DFT results

Crystal; Space group; Case; Functional; Remark; Result
triclinic PdNiCo2Si4; P1, No. 1; (1,1) superlattice; DFT-PBEsol; -; density of electronic states g(E) within roughly 0.4 eV on either side of the Fermi level 0.370 states/eV per atom
hexagonal SnTi4Sb; P-6m2, No. 187; (1,1) superlattice; DFT-PBEsol; -; density of electronic states g(E) within roughly 0.4 eV on either side of the Fermi level 1.044 states/eV per atom
monoclinic SnSi2Ge2C; Pc, No. 7; (2,2) superlattice; DFT-PBEsol; doubtful: differences from other cells or methods may come from unequal k-meshes, smearings or other settings; density of electronic states g(E) within roughly 0.4 eV on either side of the Fermi level 0.151 states/eV per atom
orthorhombic Pd3Ni3V2; Pmmm, No. 47; (1,1) superlattice; BEEF-vdW; -; "density of electronic states g(E) within roughly 0.4 eV on either side of the Fermi level 0.953 states/eV per atom; degree of spin polarisation around EF 11.23 %; largest atomic spin magnetic moment 0.560 Bohr magnetons"
trigonal In3Ir2; P-3m1, No. 164; -; DFT-PBEsol; -; "density of electronic states g(E) within roughly 0.4 eV on either side of the Fermi level 0.542 states/eV per atom; Voigt–Reuss–Hill shear modulus 53.86 GPa; E_VRH 144.4 GPa; elastic tensor component C11 218.3 GPa; elastic tensor component C12 122.0 GPa; elastic tensor component C13 100.2 GPa"
orthorhombic GaAlNi3Ta; Pmmm, No. 47; (1,1) superlattice; vdW-DF; -; density of electronic states g(E) within roughly 0.4 eV on either side of the Fermi level 0.659 states/eV per atom
Cu3Ag3Al2; P21/m; 2 + 2 superlattice; DFT-HSE06; -; density of electronic states g(E) within roughly 0.4 eV on either side of the Fermi level 0.253 states/eV per atom
monoclinic BiFe2Sr2AsN; Cm, No. 8; (1,1) superlattice; DFT-HSE06; "not the ground state; doubtful: the cells may be in different spin or electronic states, so their differences needn't come from the stated change"; density of electronic states g(E) within roughly 0.4 eV on either side of the Fermi level 0.444 states/eV per atom
trigonal Zn2CdSb2; P-3m1, No. 164; -; DFT-r2SCAN; -; density of electronic states g(E) within roughly 0.4 eV on either side of the Fermi level 0.250 states/eV per atom
orthorhombic PtPdSe4; Pca21, No. 29; (2,2) superlattice; DFT-r2SCAN; -; density of electronic states g(E) within roughly 0.4 eV on either side of the Fermi level 0.611 states/eV per atom
ZrSnS4; C2/m; -; rev-vdW-DF2; -; density of electronic states g(E) within roughly 0.4 eV on either side of the Fermi level 0.167 states/eV per atom
BaHgGe; P63/mmc; -; DFT-r2SCAN; -; density of electronic states g(E) within roughly 0.4 eV on either side of the Fermi level 0.223 states/eV per atom